Computed values

RuNbCN (Amm2, orthorhombic)
functional: r2SCAN+SOC
volume: 10.5 Å³/atom

Cd4SO3 (P-43m, cubic)
functional: PET-OMat-S (machine-learned potential)
volume: 19.0 Å³/atom

Ta2Si3C4Ge (R3m, rhombohedral), 6 GPa
functional: HSE06
volume: 13.1 Å³/atom

Ti4Ta3VMn2 (Amm2, orthorhombic)
functional: PBEsol
volume: 15.0 Å³/atom

Sr2ZrTiO6 (C2/m, monoclinic), +0.8% isotropic strain within the (001) plane
functional: r2SCAN+D3(BJ)-ATM
volume: 13.0 Å³/atom

ordered MgS0.25Se0.75 (Amm2, orthorhombic)
functional: LDA+SOC
volume: 24.4 Å³/atom

MgYSn2 (I4/mmm, tetragonal)
functional: r2SCAN+D3(BJ)+SOC
volume: 24.0 Å³/atom

In4Al3GaO12 (P-1, triclinic)
functional: HSE06
volume: 9.9 Å³/atom